Calculated properties

With r2SCAN+D4, we obtain for monoclinic [BO$_{2}$(OH)](HNO$_{3}$)$_{15}$(XeF$_{2}$)$_{16}$ [Cm] a density of 3.31 g/cm³ and an energy above competing phases of 182 meV/atom. Calculations on the (001) surface of SrTi2Bi2O [P4/mmm] with DFT-r2SCAN (remark: on (001), N next to Sr, H to Bi and Sr) yield a barrier to splitting adsorbed NH3 in r2SCAN of 1.30 eV, a barrier to splitting gaseous NH3 in r2SCAN of 0.57 eV and a transition-state energy for splitting NH3 in r2SCAN of 0.57 eV.